Relaxed structures from a DFT study of these cases:
- a Ga dangling bond (backed by three N) with added F near the interface of Si3N4 on the polar faces of GaN
- a Ga dangling bond (backed by three N) near the interface of Si3N4 on the polar faces of GaN

They can include metastable forms and reference structures, such as a clean host or a free molecule. Learned potentials proposed many of the starting structures, and made any amorphous part.

A periodic cell (FGa75H21N146Si50, charge +1), relaxed in r2SCAN:
293
Lattice="11.4786 0 0 -0.4415 11.4701 0 -0.2932 -0.2245 23.9293" pbc="T T T"
N 10.167 1.239 0.44
N 0.031 6.623 0.543
N 9.187 4.398 0.677
N 6.152 4.963 0.718
N 2.119 8.848 0.749
N 4.308 11.134 0.737
N 1.685 0.435 0.839
N 6.996 1.971 0.796
N 3.841 2.723 0.824
N 0.761 3.564 0.832
N 3.019 5.764 0.789
N 5.267 8.085 0.838
N 10.531 9.638 0.778
N 8.335 7.328 0.888
N 7.436 10.461 0.975
Ga 8.743 2.499 1.24
Ga 4.737 6.199 1.257
Ga 1.782 7.027 1.346
Ga 10.155 7.836 1.339
Ga 3.856 9.383 1.319
Ga 9.253 10.996 1.317
Ga 6.518 0.29 1.445
Ga 3.369 0.917 1.44
Ga 0.404 1.685 1.353
Ga 5.692 3.172 1.393
Ga 10.95 4.872 1.412
Ga 7.849 5.546 1.446
Ga 7.075 8.651 1.385
Ga 0.831 10.187 1.371
Ga 2.575 4.084 1.45
N 4.819 6.255 3.225
N 3.878 9.405 3.235
N 0.36 1.744 3.334
N 8.798 2.505 3.266
N 10.971 4.835 3.336
N 1.718 7.092 3.345
N 10.117 7.846 3.302
N 7.045 8.625 3.346
N 9.229 10.939 3.295
N 6.529 0.195 3.396
N 3.476 0.95 3.397
N 5.657 3.26 3.362
N 2.577 4.01 3.399
N 7.875 5.547 3.369
Ga 5.252 8.085 3.398
N 0.823 10.119 3.353
Ga 1.683 0.451 3.98
Ga 10.096 1.243 3.989
Ga 7.014 1.998 3.952
Ga 3.903 2.735 4.02
Ga 0.807 3.512 3.991
Ga 9.216 4.266 3.977
Ga 6.1 5.034 3.995
Ga 3.05 5.808 3.971
Ga -0.035 6.601 4.009
Ga 8.361 7.329 3.982
Ga 2.145 8.869 4.003
Ga 10.539 9.646 3.969
Ga 7.46 10.435 3.975
Ga 4.338 11.142 4.024
F 4.588 7.947 5.151
N 7.006 1.978 5.926
N 0.806 3.509 5.948
N 9.21 4.278 5.93
N 8.348 7.341 5.929
N 10.524 9.645 5.93
N 7.454 10.413 5.933
N 1.685 0.455 5.957
N 10.091 1.226 5.952
N 3.901 2.742 5.974
N 6.105 5.04 5.951
N 3.046 5.799 5.958
N -0.048 6.582 5.958
N 2.145 8.889 5.975
N 4.338 11.138 5.985
N 5.24 8.089 6.545
Ga 6.553 0.202 6.6
Ga 3.438 0.973 6.621
Ga 0.377 1.731 6.626
Ga 8.761 2.493 6.588
Ga 5.676 3.227 6.593
Ga 2.564 4.012 6.606
Ga 10.979 4.788 6.591
Ga 7.88 5.551 6.565
Ga 1.727 7.088 6.604
Ga 10.12 7.871 6.597
Ga 7.118 8.654 6.614
Ga 0.794 10.153 6.625
Ga 9.221 10.92 6.606
Ga 4.764 6.15 6.768
Ga 3.796 9.48 6.786
N 8.75 2.493 8.537
N 5.661 3.229 8.544
N 10.985 4.787 8.54
N 7.865 5.559 8.501
N 1.714 7.088 8.547
N 10.094 7.898 8.546
N 6.98 8.618 8.543
N 6.53 0.185 8.561
N 3.436 0.966 8.577
N 0.378 1.721 8.595
N 2.563 4.012 8.564
N 0.798 10.144 8.597
N 9.194 10.903 8.565
N 4.771 6.239 8.67
N 3.849 9.383 8.677
Ga 9.2 4.295 9.133
Ga -0.064 6.595 9.145
Ga 8.329 7.336 9.143
Ga 10.076 1.222 9.201
Ga 6.988 1.971 9.196
Ga 3.888 2.749 9.231
Ga 6.14 4.982 9.218
Ga 5.206 8.073 9.193
Ga 7.428 10.403 9.211
Ga 4.306 11.172 9.241
Ga 1.695 0.439 9.294
Ga 0.819 3.504 9.252
Ga 2.974 5.78 9.255
Ga 2.088 8.854 9.283
Ga 10.526 9.678 9.293
N 8.335 7.37 11.048
N 10.052 1.237 11.136
N 9.192 4.338 11.054
N 6.142 4.968 11.15
N -0.067 6.631 11.062
N 5.235 8.044 11.111
N 6.987 1.955 11.16
N 3.889 2.753 11.181
N 0.818 3.52 11.245
N 2.986 5.795 11.181
N 2.128 8.826 11.219
N 7.418 10.391 11.168
N 4.267 11.105 11.157
N 1.706 0.422 11.27
N 10.54 9.739 11.321
Ga 6.472 0.158 11.742
Ga 8.768 2.562 11.705
Ga 10.954 4.863 11.663
Ga 7.87 5.616 11.742
Ga 4.787 6.241 11.727
Ga 10.086 7.893 11.743
Ga 6.993 8.584 11.723
Ga 5.66 3.201 11.803
Ga 1.66 7.043 11.848
Ga 3.919 9.286 11.782
Ga 3.469 0.967 11.898
Ga 0.339 1.704 11.86
Ga 2.593 4.04 11.946
Ga 9.118 10.998 11.885
Ga 0.914 10.103 12.035
H 0.195 1.508 13.396
H 3.708 1.118 13.468
N 6.104 -0.002 13.568
N 8.943 2.946 13.555
N 10.792 5.194 13.592
N 8.082 5.771 13.649
N 5.011 6.096 13.615
N 9.998 7.815 13.636
N 6.984 8.276 13.605
N 2.955 4.266 13.808
N 1.399 7.115 13.76
N 4.057 8.677 13.76
N 9.029 -0.015 13.936
N 5.582 3.122 13.881
H -0.014 4.529 14.01
N 1.564 9.806 13.967
H 6.555 3.376 14.096
Si 9.151 4.566 14.094
Si 8.402 7.415 14.161
Si 5.495 7.603 14.207
H 4.26 9.611 14.151
Si -0.221 6.83 14.277
Si 4.558 4.641 14.368
H 0.451 2.65 14.456
Si 2.38 8.327 14.496
H 9.329 10.959 14.487
Si 5.614 1.326 14.604
Si 6.966 11.165 14.63
Si 8.842 1.709 14.718
N 0.553 3.393 15.152
N 7.269 1.365 15.297
Si 2.177 3.896 15.275
Si 0.896 10.592 15.259
N 1.522 0.799 15.504
N 10.671 10.636 15.681
N 9.206 4.317 15.758
N 4.66 0.45 15.914
N 10.102 1.828 15.913
N 3.372 2.73 15.853
N 5.695 7.637 15.915
N 8.473 7.852 15.862
N 6.591 10.16 15.931
N -0.386 6.781 16.022
N 4.715 4.825 16.094
Si 10.619 3.451 16.178
N 2.804 8.033 16.18
Si -0.099 0.796 16.285
Si 3.021 1.168 16.281
H 9.047 5.106 16.371
N 1.956 5.248 16.398
Si 7.041 8.576 16.446
Si 9.809 7.578 16.904
Si 4.378 7.919 16.909
N 1.293 10.024 16.9
Si 5.274 10.851 16.924
Si 4.541 3.335 16.987
H 6.435 2.063 17.065
Si 3.45 5.388 17.203
Si 0.506 5.744 17.157
Si -0.361 10.189 17.302
N 4.252 9.567 17.537
N 11.082 4.2 17.617
Si 2.513 9.161 17.608
N 5.703 2.354 17.719
H 6.813 6.038 17.833
N 2.583 1.346 17.925
N 10.31 8.906 17.945
N -0.141 0.307 18.006
N 9.401 6.426 18.09
N 4.066 6.689 18.106
N 6.866 0.108 18.169
N 3.496 3.998 18.199
N 7.093 8.753 18.155
H 2.031 0.608 18.335
H 8.76 2.125 18.628
N 0.611 6.737 18.594
Si 7.929 5.979 18.789
Si 2.663 2.727 18.927
Si 7.382 10.348 18.877
Si 5.925 1.261 19.141
N 9.646 2.193 19.123
Si 10.068 3.875 19.05
N 8.359 4.41 19.319
N 2.111 8.842 19.34
Si 10.366 0.674 19.419
Si 10.57 6.502 19.372
N 8.985 10.659 19.508
Si 10.119 9.287 19.648
Si 6.508 8.111 19.717
Si 4.281 6.266 19.824
N 4.98 -0.075 19.938
Si 1.612 7.26 19.945
N 1.294 3.02 19.962
N 3.81 2.298 20.105
N 10.927 4.968 20.079
N 5.44 4.891 20.161
N 7.504 6.847 20.246
N 2.571 5.851 20.278
N 9.908 7.761 20.321
N 4.901 7.912 20.276
N 6.644 9.743 20.311
N 6.403 2.456 20.363
Si 7.125 4.015 20.416
N 2.143 0.313 20.501
Si 1.126 4.646 20.61
N -0.023 9.879 20.607
Si 1.721 10.059 20.582
Si 4.899 3.358 20.736
Si 3.776 0.741 20.77
Si 4.786 9.727 20.792
Si 1.133 1.592 21.049
N 10.993 0.927 21.135
H -0.383 10.694 21.121
Si 8.698 7.363 21.462
H 0.168 8.228 21.524
N 0.712 7.365 21.57
N 3.146 9.878 21.672
Si 7.268 10.08 21.904
N 8.371 0.275 22.139
N 7.382 4.28 22.152
N 0.774 4.823 22.319
N 8.206 8.733 22.323
H 7.561 0.829 22.441
N 4.087 0.956 22.443
N 4.521 3.639 22.395
N 9.55 6.019 22.362
N 5.539 10.145 22.396
Si 9.809 1.253 22.488
N 1.679 2.296 22.534
N 10.128 3.026 22.515
H 5.524 6.114 22.546
Si -0.16 6.231 22.642
Si 8.98 4.385 22.824
Si 5.812 4.705 22.897
Si 4.066 10.853 22.921
Si 3.431 2.413 23.027
Si 0.384 3.346 23.036
H 5.023 7.917 23.744
H 1.815 8.594 23.655
H 10.16 9.397 23.686
H 8.039 7.192 23.799
H 6.991 10.277 23.909

A periodic cell (FGa75H21N146Si50, charge +1), relaxed in r2SCAN:
293
Lattice="11.4786 0 0 -0.4415 11.4701 0 -0.2932 -0.2245 23.9293" pbc="T T T"
H 7.252 10.294 0.019
N 10.163 1.231 0.444
N 0.016 6.631 0.518
N 9.184 4.404 0.68
N 6.143 4.97 0.74
N 6.996 1.967 0.791
N 3.842 2.722 0.831
N 0.761 3.571 0.836
N 2.167 8.868 0.789
N 10.538 9.64 0.777
N 4.307 11.118 0.759
N 1.685 0.448 0.9
N 3.051 5.779 0.886
N 8.297 7.356 0.92
N 5.266 8.087 0.853
N 7.418 10.402 1.008
Ga 8.738 2.503 1.263
Ga 1.748 7.053 1.344
Ga 9.23 10.97 1.33
Ga 0.378 1.7 1.384
Ga 5.698 3.176 1.416
Ga 10.944 4.881 1.426
Ga 4.789 6.268 1.386
Ga 10.121 7.847 1.354
Ga 0.839 10.164 1.392
Ga 6.537 0.272 1.455
Ga 3.401 0.914 1.473
Ga 2.575 4.067 1.481
Ga 7.849 5.563 1.464
Ga 3.923 9.356 1.459
Ga 6.99 8.614 1.567
N 0.354 1.745 3.344
N 8.797 2.504 3.269
N 10.959 4.82 3.339
N 4.862 6.27 3.305
N 1.618 7.071 3.266
N 10.087 7.857 3.308
N 3.929 9.45 3.338
N 9.22 10.942 3.3
N 6.548 0.21 3.4
N 3.464 0.97 3.409
N 5.66 3.244 3.368
N 2.568 4.008 3.406
N 7.89 5.546 3.378
N 0.811 10.136 3.353
N 7.001 8.616 3.462
Ga 1.68 0.452 4.009
Ga 10.086 1.236 4.001
Ga 7.019 1.995 3.975
Ga 3.901 2.747 4.043
Ga 0.802 3.517 4.013
Ga 9.211 4.265 3.991
Ga 6.115 5.021 4.006
Ga 3.026 5.83 4.006
Ga -0.074 6.602 4.001
Ga 8.341 7.34 4.025
Ga 2.143 8.858 4.027
Ga 10.529 9.649 3.984
Ga 7.454 10.423 4.015
Ga 4.352 11.176 4.044
Ga 5.206 8.089 4.065
F 3.439 7.582 4.786
N 7.006 1.989 5.941
N 9.215 4.277 5.94
N 10.512 9.662 5.942
N 1.674 0.476 5.974
N 10.086 1.23 5.961
N 3.902 2.718 5.989
N 0.796 3.499 5.963
N 6.114 5.032 5.953
N 2.997 5.691 6.029
N -0.056 6.584 5.953
N 8.367 7.344 5.964
N 2.052 8.95 6.038
N 7.46 10.427 5.965
N 4.342 11.154 5.993
N 5.321 8.117 6.052
Ga 6.554 0.205 6.601
Ga 3.445 0.945 6.627
Ga 0.366 1.737 6.636
Ga 8.76 2.499 6.593
Ga 5.669 3.248 6.594
Ga 2.563 3.968 6.648
Ga 10.984 4.798 6.592
Ga 7.882 5.56 6.562
Ga 4.774 6.304 6.597
Ga 1.731 7.087 6.59
Ga 10.121 7.881 6.6
Ga 7.05 8.636 6.608
Ga 3.891 9.353 6.604
Ga 9.209 10.922 6.616
Ga 0.771 10.186 6.663
N 8.76 2.498 8.548
N 7.882 5.567 8.504
N 1.721 7.088 8.547
N 6.547 0.194 8.568
N 3.445 0.962 8.59
N 0.386 1.73 8.614
N 5.665 3.237 8.552
N 2.572 3.994 8.606
N 10.995 4.792 8.55
N 4.792 6.286 8.559
N 10.118 7.908 8.557
N 7.02 8.633 8.553
N 3.895 9.355 8.56
N 0.805 10.167 8.636
N 9.215 10.916 8.58
Ga 9.206 4.303 9.127
Ga -0.047 6.604 9.14
Ga 8.347 7.353 9.128
Ga 5.244 8.083 9.13
Ga 10.085 1.229 9.205
Ga 6.994 1.978 9.187
Ga 3.903 2.74 9.23
Ga 6.131 5.02 9.154
Ga 3.016 5.794 9.191
Ga 2.132 8.863 9.214
Ga 7.449 10.403 9.196
Ga 4.32 11.136 9.174
Ga 1.706 0.453 9.306
Ga 0.824 3.511 9.26
Ga 10.539 9.683 9.296
N 8.353 7.374 11.047
N 10.068 1.244 11.149
N 9.2 4.339 11.057
N 6.148 4.985 11.114
N -0.057 6.635 11.066
N 5.251 8.045 11.079
N 4.279 11.093 11.119
N 6.997 1.957 11.162
N 3.904 2.753 11.196
N 3.01 5.798 11.154
N 2.146 8.832 11.184
N 7.437 10.394 11.165
N 1.727 0.438 11.303
N 0.826 3.527 11.265
N 10.554 9.744 11.334
Ga 6.484 0.149 11.708
Ga 8.776 2.564 11.699
Ga 10.958 4.87 11.655
Ga 7.876 5.622 11.713
Ga 4.804 6.252 11.694
Ga 10.096 7.898 11.734
Ga 7.004 8.587 11.698
Ga 3.935 9.278 11.738
Ga 5.682 3.22 11.772
Ga 1.678 7.051 11.807
Ga 3.507 0.961 11.868
Ga 0.347 1.714 11.875
Ga 2.606 4.05 11.91
Ga 9.13 11.001 11.873
Ga 0.928 10.103 12.003
H 0.19 1.528 13.414
N 6.106 -0.041 13.539
H 3.868 1.144 13.471
N 8.937 2.949 13.557
N 10.787 5.198 13.592
N 8.077 5.776 13.639
N 5.013 6.095 13.604
N 9.999 7.812 13.636
N 6.984 8.281 13.597
N 1.41 7.107 13.745
N 4.058 8.669 13.746
N 2.966 4.27 13.817
N 9.027 -0.012 13.939
N 5.586 3.132 13.872
H -0.023 4.529 14.001
N 1.562 9.794 13.965
H 6.561 3.365 14.096
Si 9.144 4.568 14.087
H 4.265 9.61 14.117
Si 8.399 7.419 14.152
Si 5.497 7.611 14.194
Si -0.219 6.827 14.268
Si 4.59 4.638 14.364
Si 5.573 1.3 14.533
H 0.445 2.662 14.453
Si 2.39 8.325 14.479
H 9.325 10.96 14.484
Si 6.96 11.159 14.613
Si 8.824 1.705 14.708
N 0.546 3.398 15.16
N 7.238 1.358 15.262
Si 2.157 3.918 15.286
Si 0.888 10.581 15.253
N 1.516 0.792 15.496
N 10.666 10.632 15.682
N 9.198 4.327 15.758
N 4.645 0.451 15.894
N 10.087 1.83 15.913
N 3.343 2.746 15.855
N 5.695 7.636 15.908
N 8.471 7.854 15.861
N 6.585 10.162 15.926
N -0.383 6.785 16.021
N 4.722 4.822 16.094
Si 10.603 3.453 16.179
N 2.808 8.03 16.174
Si -0.113 0.795 16.276
Si 3.014 1.162 16.264
H 9.042 5.121 16.365
N 1.957 5.26 16.408
Si 7.039 8.578 16.442
Si 9.807 7.58 16.901
Si 4.381 7.918 16.903
N 1.288 10.02 16.898
Si 5.274 10.862 16.91
H 6.417 2.04 17.048
Si 4.545 3.334 16.98
Si 3.457 5.391 17.206
Si 0.495 5.75 17.159
Si -0.364 10.191 17.302
N 4.243 9.573 17.521
N 11.076 4.202 17.619
Si 2.508 9.158 17.605
N 5.687 2.333 17.706
H 6.819 6.033 17.831
N 2.581 1.348 17.912
N 10.307 8.907 17.947
N -0.141 0.311 18.004
N 9.404 6.43 18.095
N 4.072 6.691 18.105
N 6.855 0.11 18.167
N 3.496 3.99 18.19
N 7.085 8.758 18.154
H 1.987 0.625 18.294
N 0.609 6.738 18.596
H 8.747 2.131 18.652
Si 7.931 5.981 18.792
Si 2.67 2.718 18.931
Si 7.374 10.351 18.879
Si 5.911 1.257 19.147
N 9.647 2.197 19.124
Si 10.065 3.876 19.055
N 8.364 4.417 19.334
N 2.112 8.839 19.336
Si 10.364 0.676 19.422
Si 10.57 6.509 19.381
N 8.98 10.665 19.503
Si 10.11 9.292 19.647
Si 6.507 8.12 19.72
Si 4.288 6.27 19.828
N 4.977 -0.081 19.942
Si 1.612 7.259 19.945
N 1.308 3.018 19.973
N 3.827 2.284 20.095
N 10.944 4.969 20.077
N 5.435 4.89 20.151
N 7.502 6.852 20.245
N 2.574 5.85 20.273
N 9.897 7.766 20.325
N 4.899 7.916 20.275
N 6.644 9.748 20.317
N 6.403 2.463 20.352
Si 7.125 4.022 20.431
N 2.142 0.314 20.495
Si 1.142 4.646 20.617
N -0.025 9.878 20.6
Si 1.721 10.058 20.58
Si 4.898 3.359 20.742
Si 3.776 0.73 20.783
Si 4.784 9.729 20.804
N 10.99 0.924 21.137
Si 1.128 1.584 21.055
H -0.386 10.69 21.119
Si 8.69 7.363 21.476
H 0.171 8.226 21.521
N 0.701 7.354 21.553
N 3.138 9.877 21.672
Si 7.262 10.091 21.918
N 8.364 0.282 22.148
N 7.368 4.282 22.163
N 0.782 4.82 22.324
N 9.544 6.008 22.344
N 8.203 8.739 22.319
N 4.511 3.636 22.397
N 5.531 10.147 22.398
H 7.566 0.816 22.514
N 4.08 0.943 22.454
Si 9.804 1.251 22.507
N 1.67 2.28 22.546
N 10.126 3.027 22.515
H 5.505 6.107 22.543
Si -0.171 6.229 22.645
Si 8.968 4.383 22.838
Si 5.797 4.711 22.93
Si 3.434 2.402 23.043
Si 0.374 3.341 23.046
Si 4.06 10.837 22.952
H 1.922 8.65 23.697
H 10.169 9.397 23.686
H 7.942 7.286 23.84
H 5.034 7.926 23.764

A periodic cell (FGa75H21N146Si50, charge +1), relaxed in r2SCAN:
293
Lattice="11.4786 0 0 -0.4415 11.4701 0 -0.2932 -0.2245 23.9293" pbc="T T T"
H 7.258 10.334 0.019
N 10.16 1.237 0.441
N 0 6.637 0.48
N 9.193 4.406 0.67
N 6.165 4.971 0.713
N 2.187 8.928 0.734
N 1.689 0.458 0.838
N 7.001 1.976 0.791
N 3.862 2.702 0.796
N 0.74 3.564 0.8
N 5.286 8.137 0.815
N 10.544 9.649 0.78
N 4.312 11.107 0.774
N 8.302 7.366 0.918
N 7.426 10.424 1.01
N 3.061 5.795 1.107
Ga 8.745 2.505 1.248
Ga 1.711 7.139 1.193
Ga 4.879 6.314 1.265
Ga 10.125 7.859 1.343
Ga 9.238 10.987 1.319
Ga 6.534 0.288 1.447
Ga 0.39 1.681 1.361
Ga 5.702 3.179 1.395
Ga 2.549 3.973 1.368
Ga 10.952 4.889 1.404
Ga 7.869 5.566 1.449
Ga 0.841 10.211 1.38
Ga 3.382 0.902 1.45
Ga 3.923 9.359 1.478
Ga 7.013 8.639 1.554
Ga 3.045 5.838 3.159
N 1.622 7.188 3.16
N 0.358 1.763 3.338
N 8.801 2.52 3.268
N 2.569 3.968 3.321
N 10.985 4.855 3.329
N 4.904 6.355 3.256
N 10.103 7.863 3.307
N 9.225 10.954 3.298
N 6.535 0.212 3.4
N 3.482 0.961 3.401
N 5.656 3.279 3.357
N 7.889 5.558 3.371
N 3.907 9.365 3.399
N 0.819 10.148 3.356
N 7.004 8.632 3.458
Ga 1.686 0.471 3.984
Ga 10.095 1.253 3.992
Ga 7.016 2.013 3.957
Ga 3.904 2.755 4.017
Ga 0.821 3.534 3.989
Ga 9.227 4.282 3.978
Ga 6.105 5.051 3.998
Ga -0.025 6.632 3.991
Ga 8.353 7.348 4.009
Ga 5.231 8.085 4.041
Ga 2.112 8.862 4.002
Ga 10.535 9.663 3.973
Ga 7.461 10.445 4.005
Ga 4.347 11.164 4.052
F 2.749 6.183 5.057
N 7.008 2.004 5.929
N 9.235 4.289 5.931
N 10.533 9.66 5.936
N 1.693 0.475 5.96
N 10.095 1.237 5.956
N 3.906 2.752 5.974
N 0.826 3.529 5.952
N 6.12 5.048 5.95
N -0.039 6.605 5.961
N 8.344 7.355 5.954
N 5.225 8.092 5.984
N 2.126 8.872 5.972
N 7.457 10.428 5.957
N 4.346 11.157 5.996
N 3.04 5.808 6.493
Ga 6.563 0.221 6.602
Ga 3.456 0.962 6.626
Ga 0.375 1.74 6.629
Ga 8.767 2.506 6.59
Ga 5.678 3.257 6.601
Ga 10.995 4.809 6.602
Ga 7.905 5.56 6.565
Ga 10.097 7.893 6.603
Ga 7.011 8.644 6.578
Ga 3.893 9.373 6.623
Ga 0.809 10.176 6.627
Ga 9.219 10.924 6.614
Ga 2.559 3.917 6.702
Ga 4.913 6.337 6.712
Ga 1.612 7.2 6.778
N 8.762 2.51 8.539
N 7.884 5.574 8.502
N 6.993 8.64 8.521
N 6.55 0.206 8.561
N 3.45 0.979 8.58
N 0.39 1.746 8.601
N 5.669 3.251 8.55
N 2.579 4.014 8.631
N 11.001 4.807 8.553
N 4.814 6.303 8.629
N 10.106 7.917 8.555
N 3.889 9.364 8.562
N 0.819 10.168 8.6
N 9.218 10.921 8.572
N 1.689 7.133 8.67
Ga 9.21 4.31 9.139
Ga 8.33 7.367 9.132
Ga 10.087 1.238 9.204
Ga 6.998 1.988 9.196
Ga 6.15 5.013 9.203
Ga -0.087 6.612 9.202
Ga 5.24 8.114 9.187
Ga 7.448 10.41 9.195
Ga 4.323 11.152 9.187
Ga 1.708 0.462 9.297
Ga 3.915 2.748 9.259
Ga 0.821 3.521 9.286
Ga 3.012 5.817 9.255
Ga 2.136 8.908 9.289
Ga 10.547 9.694 9.298
N 8.344 7.386 11.045
N 10.066 1.252 11.14
N 9.201 4.348 11.06
N 6.151 4.987 11.139
N -0.07 6.64 11.104
N 5.247 8.065 11.11
N 4.28 11.104 11.119
N 6.998 1.968 11.16
N 3.906 2.761 11.201
N 3.008 5.811 11.182
N 2.154 8.854 11.225
N 7.434 10.402 11.159
N 1.72 0.439 11.277
N 0.825 3.533 11.27
N 10.557 9.753 11.328
Ga 6.481 0.164 11.72
Ga 8.777 2.572 11.708
Ga 10.956 4.87 11.689
Ga 7.88 5.632 11.737
Ga 4.805 6.26 11.728
Ga 7.005 8.6 11.724
Ga 5.678 3.219 11.806
Ga 1.674 7.063 11.842
Ga 10.087 7.913 11.757
Ga 3.94 9.303 11.795
Ga 3.493 0.968 11.884
Ga 0.349 1.713 11.873
Ga 2.607 4.055 11.948
Ga 9.128 11.01 11.881
Ga 0.928 10.118 12.04
H 0.196 1.501 13.405
N 6.106 -0.012 13.549
H 3.762 1.113 13.463
N 8.945 2.951 13.56
N 10.79 5.199 13.611
N 8.085 5.779 13.648
N 5.018 6.101 13.618
N 10 7.826 13.648
N 6.989 8.284 13.608
N 2.957 4.272 13.813
N 1.404 7.123 13.758
N 4.063 8.683 13.768
N 9.03 -0.013 13.934
N 5.586 3.129 13.88
H -0.018 4.534 14.031
N 1.57 9.812 13.972
H 6.557 3.377 14.11
Si 9.147 4.571 14.101
Si 8.405 7.421 14.164
Si 5.501 7.608 14.209
H 4.266 9.615 14.164
Si -0.217 6.837 14.279
Si 4.563 4.646 14.369
H 0.447 2.652 14.457
Si 2.384 8.332 14.498
H 9.328 10.959 14.484
Si 5.601 1.317 14.582
Si 6.963 11.161 14.619
Si 8.836 1.707 14.716
N 0.552 3.392 15.156
N 7.258 1.36 15.283
Si 2.176 3.894 15.275
Si 0.893 10.591 15.262
N 1.518 0.799 15.507
N 10.669 10.633 15.685
N 9.199 4.316 15.766
N 4.656 0.441 15.903
N 10.096 1.826 15.915
N 3.37 2.725 15.852
N 5.698 7.635 15.918
N 8.473 7.853 15.867
N 6.589 10.16 15.926
N -0.384 6.783 16.025
N 4.717 4.82 16.097
Si 10.614 3.449 16.179
N 2.804 8.031 16.183
Si -0.104 0.794 16.286
Si 3.021 1.162 16.277
H 9.045 5.106 16.379
N 1.957 5.243 16.403
Si 7.041 8.577 16.447
Si 9.809 7.578 16.905
Si 4.378 7.916 16.909
N 1.291 10.023 16.904
Si 5.273 10.849 16.917
Si 4.542 3.326 16.983
H 6.427 2.046 17.057
Si 3.452 5.38 17.206
Si 0.504 5.741 17.155
Si -0.362 10.187 17.305
N 4.252 9.565 17.537
N 11.079 4.198 17.617
Si 2.514 9.16 17.606
N 5.699 2.341 17.715
H 6.813 6.032 17.824
N 2.595 1.332 17.926
N -0.143 0.305 18.01
N 10.309 8.904 17.95
N 9.4 6.424 18.091
N 4.067 6.684 18.105
N 6.865 0.103 18.169
N 3.5 3.986 18.202
N 7.09 8.753 18.157
H 2.043 0.593 18.334
H 8.756 2.123 18.63
N 0.608 6.733 18.592
Si 7.926 5.976 18.784
Si 2.666 2.714 18.926
Si 7.378 10.344 18.882
Si 10.066 3.871 19.05
Si 5.925 1.25 19.139
N 9.643 2.191 19.126
N 8.358 4.409 19.319
N 2.111 8.836 19.34
Si 10.361 0.67 19.419
Si 10.567 6.5 19.373
N 8.981 10.657 19.512
Si 6.502 8.11 19.716
Si 10.113 9.283 19.651
Si 4.281 6.263 19.821
N 4.98 -0.087 19.941
Si 1.61 7.253 19.935
N 1.29 3.01 19.953
N 3.798 2.287 20.121
N 10.93 4.965 20.078
N 5.436 4.886 20.158
N 7.492 6.841 20.24
N 2.571 5.844 20.274
N 9.895 7.757 20.321
N 4.896 7.908 20.276
N 6.641 9.739 20.318
N 6.395 2.451 20.356
Si 7.12 4.009 20.41
N 2.143 0.3 20.501
Si 1.132 4.639 20.597
N -0.026 9.869 20.613
Si 1.718 10.046 20.585
Si 4.894 3.353 20.73
Si 3.777 0.722 20.775
Si 4.782 9.719 20.799
Si 1.132 1.579 21.041
N 10.991 0.919 21.135
H -0.385 10.685 21.125
Si 8.681 7.354 21.459
H 0.172 8.225 21.514
N 0.702 7.352 21.551
N 3.138 9.859 21.682
Si 7.262 10.074 21.915
N 7.373 4.267 22.148
N 8.366 0.265 22.15
N 0.782 4.822 22.316
N 9.528 6.001 22.333
N 8.195 8.72 22.327
N 4.09 0.924 22.45
N 4.516 3.633 22.392
N 5.532 10.128 22.406
H 7.566 0.806 22.501
Si 9.803 1.242 22.488
N 1.678 2.29 22.523
N 10.117 3.019 22.5
H 5.508 6.104 22.541
Si -0.192 6.221 22.597
Si 8.968 4.378 22.817
Si 5.812 4.699 22.892
Si 4.058 10.82 22.95
Si 3.44 2.386 23.004
Si 0.366 3.336 23.006
H 1.976 8.795 23.647
H 5.061 8.059 23.734
H 10.181 9.409 23.687
H 7.956 7.308 23.837
